formula; space group; measured; theory; atomization energy per atom [eV atom⁻¹]
rhombohedral LiGeP; R3m; -; AFQMC; 3.397
trigonal GeSi4C5; P3m1; -; AFQMC; 6.273
monoclinic As2SeSBr2; Pm; -; AFQMC; 2.674
rhombohedral P2O3; R3m; P4O6 (P21/m): cohesive energy = 4393.7 kJ/mol, or 4.5538 eV per atom (enthalpy of atomisation at 298.15 K); AFQMC; 4.658
tetragonal MgCdSe2; P-4m2; -; AFQMC; 3.076
tetragonal Cs2MgH4; I4/mmm; -; AFQMC; 2.128
Sr2AsBr; R-3m; -; AFQMC; 3.700
RbZnP; P-6m2; -; AFQMC; 2.436
rhombohedral COTe; R3m; -; AFQMC; 4.329
orthorhombic CHN; Imm2; -; AFQMC; 4.650
CFN; P4/nmm; -; AFQMC; 4.470
tetragonal BaMgO2; P4/mmm; -; AFQMC; 4.475
tetragonal Rb2MgH4; I4/mmm; -; AFQMC; 2.129